First-principles data

crystal, space group, case, method, remark, result
Hf₂Ti₆C₅, Cm, "neutral Ti on the Hf site (TiHf) (4-fold site), 26 atoms/cell", optPBE-vdW, -, density of states within about 0.4 eV of the Fermi level 0.520 states/eV per atom
CoPt3, I4/mmm, "(100) surface, 5.7 Å film", WC, doubtful, spin polarisation near the Fermi level -47.26 %
LaTi₂Ir₂, I4/mmm, "neutral La vacancy (VLa), 25 atoms/cell", BEEF-vdW, -, density of states within about 0.4 eV of the Fermi level 0.906 states/eV per atom
MnNiCu₂, P4/mmm, "neutral H at an interstitial site (Hᵢ), 32 atoms/cell", r2SCAN, -, density of states within about 0.4 eV of the Fermi level 0.313 states/eV per atom; spin polarisation near the Fermi level -17.56 %; net spin moment of the cell 38.33 μB; largest spin moment on one atom 3.935 μB
K2IrBr6, Fm-3m, -, HSE12s, -, density of states within about 0.4 eV of the Fermi level 0.840 states/eV per atom
Li₄Ba₂SrCaBi₄, C2/m, -, r2SCAN, -, volume 30 Å³/atom
La2CoPdC, P4/mmm, "Ag substituting for Pd, 1 in 6", HSE06, -, density of states within about 0.4 eV of the Fermi level 0.414 states/eV per atom
AcOH, F4̄3m, -, B3LYP, -, theoretical widest gap near the Fermi level 5.444 eV; theoretical gap between filled and empty levels 5.444 eV